First-principles data

Within transition-state theory on rev-vdW-DF2//r2SCAN+rVV10, the reaction [C3H8N]* + HfCl4 → Cl* + [C3H8N]HfCl3* at a full inhibitor layer of trimethylamine (bound by NMe3 → C3H8N* + ½ H2; 3.2 per nm²) on clean Ru(0001) (1.57 nm² slab cell, gas phase at 10 Pa) (remark: not checked against measurements; from a constrained structure, not a true saddle; the top may be a constrained point on the way into the layer; with estimated vibrations) is found to have a decadic logarithm of the rate coefficient in s⁻¹ for reaction out of the adsorbed state at 250 °C of 8.7.
The reaction Mo(CO)6 → MoC6O6(NH2)* (in which the surface's Si-N bond parts, with what it took from the surface in brackets) at a full inhibitor layer of CF3COOH (bound by CF3COOH + NH2* → C2O2F3* + NH3; 3.4 per nm²) on amorphous Si3N4 with 4.3 NH2 and 4.3 NH per nm² (1.16 nm² cell, gas at 10 Pa) was studied in transition-state theory on ωB97M-V//r2SCAN+rVV10 (remark: not checked against measurements; its edge-sharing tetrahedra may be unusually reactive; one patch of a glass that a learned potential made; the slab has a lower form; with estimated vibrations), where its decadic logarithm of the rate coefficient in s⁻¹ for reaction out of the adsorbed state at 250 °C equals -11.3.